Simulation summary

Fm-3m TiN(100) on R-3m KSmS2(10-14) / r2SCAN+rVV10 (remark: this method failed a lab check: work of separation) / work of separation: 0.582 J m-2
GaS(0001) (P63/mmc)/MnPS3(001) (C2/m) / r2SCAN+rVV10 / work of separation: 0.274 J m-2 / shortest interatomic distance across the interface: 3.75 Å / interface dipole Δ: 0.0337 eV
Fm-3m NaCl(100) on R-3m B6O(0001) / r2SCAN+rVV10 with HSE06 band edges / valence band offset (film relative to the substrate): -2.21 eV / conduction band offset (film relative to the substrate): 1.68 eV
zinc chromium sulfide (ZnCr5S6) [P-31m, trigonal], (11-22) slab / r²SCAN / vacuum work function: 4.25 eV
BaNb4O6(001) (P4/mmm)/Bi(01-12) (R-3m) / r2SCAN+rVV10 / work of separation: 0.744 J m-2 / shortest interatomic distance across the interface: 3.11 Å / contact potential difference V_CPD: -0.913 eV
Pm-3m NbIr3(100) on P42/nmc ZrO2(001) / r2SCAN+rVV10 (remark: this method failed a lab check: work of separation) / work of separation: 2.71 J m-2
nickel titanium telluride (NiTi2Te6) [P-3m1, trigonal], partner: CaF2(111) / r2SCAN+rVV10 / work of adhesion Wad on CaF2(111) (r2SCAN+rVV10): 0.31 J m-2 / r2SCAN+rVV10 interface energy with CaF2(111): 0.50 J m-2
YCu5(0001) (P6/mmm)/GaSb(100) (F-43m), coincidence cell 4 / r2SCAN+rVV10 (remark: this method failed a lab check: work of separation) / work of separation: 1.84 J m-2